First-principles data

monoclinic Pd3La2Ge2 in #12
functional: DFT (r2SCAN)
La 5d orbital occupancy per atom: 2.1
occupied La 5d band centre relative to E_F: -2.31 eV
La 4f orbital occupancy per atom: 0.2
occupied La 4f band centre relative to E_F: -1.88 eV
Pd 4d orbital occupancy per atom: 9.2
occupied Pd 4d band centre relative to E_F: -3.17 eV

orthorhombic cesium auride in #63
functional: r²SCAN + spin-orbit coupling
SOC-induced valence-band spin splitting: 0.00 meV
valence-band spin-splitting strength α_v: 0.00 eV Å
spin-splitting energy ΔE (CB): 0.00 meV
coefficient α of the linear-in-k spin splitting in the conduction band: 0.00 eV Å

orthorhombic CrRb2As2 in #72
functional: r²SCAN+rVV10
ΔH_f: -0.5 eV atom⁻¹

NiAlCrO4 in P4122
functional: r²SCAN+U
largest sphere-integrated spin magnetic moment: 2.43 μB
total energy of the lowest non-AM ordering minus that of the lowest AM ordering: -2.9 meV per magnetic atom

AcZn2VN4 in I-42m
functional: r²SCAN shifted to the HSE06 gap
refractive index perpendicular to the c axis at 589 nm: 2.91
refractive index along the c axis at 589 nm: 2.90

tetragonal AuTh2 in #140
functional: DFT (r2SCAN)
stiffness matrix element C11: 137 GPa
stiffness matrix element C12: 73.0 GPa
stiffness matrix element C13: 64.2 GPa
stiffness matrix element C33: 95.5 GPa
stiffness matrix element C44: 30.8 GPa
stiffness matrix element C66: 12.7 GPa

rhombohedral calcium hexafluorotitanate in #148
functional: DFT (r2SCAN)
E_g (r2SCAN, no SOC): 5.48 eV

mawbyite (PbFe2As2O10H2)
functional: r²SCAN+U
G: 46.4 GPa
Young's modulus: 120 GPa
Poisson ratio (ν): 0.29
D_calc: 5.30 g/cm3
bulk modulus −V(∂P/∂V): 94.2 GPa
universal anisotropy index A^U: 0.25
lab value: PbFe2As2O10H2 (carminite, Cccm): density = 5.46 g/cm³ (X-ray density from cell)

La4AsS2 in Cmcm
functional: r²SCAN+rVV10
volume per atom: 28 Å³/atom

Rh4Pt5 in I4/mmm
functional: DFT (r2SCAN)
magnitude of the spin contribution to the rhodium magnetic moment in the presence of SOC: 0.83 μB
magnitude of the spin contribution to the platinum magnetic moment in the presence of SOC: 0.34 μB
spin contribution to the total magnetic moment with SOC: 4.86 μB per formula unit

monoclinic Al5Zn2Ta in #12
functional: DFT (r2SCAN)
remark: elastically unstable
stiffness matrix element C11: 166 GPa
stiffness matrix element C12: 54.3 GPa
stiffness matrix element C13: 65.0 GPa
stiffness matrix element C22: 236 GPa
stiffness matrix element C23: 39.9 GPa
stiffness matrix element C33: 174 GPa

orthorhombic strontium yttrium oxide in #63
functional: DFT (r2SCAN)
compression modulus: 128 GPa

monoclinic VSnCa2O6 in #14
functional: r²SCAN+U
V atomic magnetic moment μ(V): 0.80 μB

trigonal Y3SI7 in #156
functional: r²SCAN+rVV10
distance between the nearest yttrium and sulfur atoms: 2.64 Å
distance between the nearest yttrium and iodine atoms: 3.03 Å

Ba2PtAu6Bi in C2/m
functional: DFT (r2SCAN)
absorption cross section per particle volume (C_abs/V) for a small sphere immersed in water, 400 to 700 nm: 22 μm²/μm³
absorption cross section per particle volume (C_abs/V) for a small sphere immersed in water, 700 to 1350 nm: 5.2 μm²/μm³

cubic ZrY3O in #221
functional: DFT (r2SCAN)
relative change in magnetic moment per unit volumetric strain, (dM/M)/(dV/V): 1.37
bulk modulus −V(∂P/∂V): 70.6 GPa